DFT results

K2 Ni1 S4 V1 [Fddd]; r²SCAN+rVV10; E(VB) − E(VB−1) in the spin channel of the valence-band maximum 0.14 eV
NiAl2O4 [Cm]; r²SCAN+U; E(VB) − E(VB−1) in the spin channel of the valence-band maximum 0.04 eV
Al2 Co1 Cr3 S8 [R3m]; r²SCAN; E(VB) − E(VB−1) in the spin channel of the valence-band maximum 0.39 eV
Cs1 I6 K2 Pu1 [R3]; r²SCAN+rVV10; E(VB) − E(VB−1) in the spin channel of the valence-band maximum 0.18 eV; depth of the opposite-spin valence-band top below the VBM 1.03 eV
Bi2 Mn1 Te4 [R$\bar{3}$m]; r²SCAN+rVV10; E(VB) − E(VB−1) in the spin channel of the valence-band maximum 0.03 eV
Ag3 Br2 F6 Hg1 [C2/m]; r²SCAN; E(VB) − E(VB−1) in the spin channel of the valence-band maximum 0.21 eV
O3 Sr1 Tc1 [Pnma]; r²SCAN; E(VB) − E(VB−1) in the spin channel of the valence-band maximum 0.00 eV
Fe1 In1 Li2 O14 P4 [P1]; r²SCAN+U; E(VB) − E(VB−1) in the spin channel of the valence-band maximum 0.08 eV
CoPdP2O7 [C2]; r²SCAN+U; E(VB) − E(VB−1) in the spin channel of the valence-band maximum 0.00 eV
Ba1 Ir1 O8 V2 [P$\bar{3}$]; r²SCAN; E(VB) − E(VB−1) in the spin channel of the valence-band maximum 0.13 eV
Sr$_{2}$ScOsO$_{6}$ double perovskite; r²SCAN; E(VB) − E(VB−1) in the spin channel of the valence-band maximum 0.31 eV
Ac2 Ni1 O6 Sn1 [P2$_{1}$/c]; r²SCAN+U; E(VB) − E(VB−1) in the spin channel of the valence-band maximum 0.12 eV